First-principles data

| Compound | System | Method | Remark | Ionisation energy (vertical) [eV] |
|---|---|---|---|---|
| gaseous BMeBr2 | name: dibromo(methyl)borane | r2SCAN-D4//ωB97X-D3(BJ) | this method's mean absolute error is over its lab check's limit | 10.11 |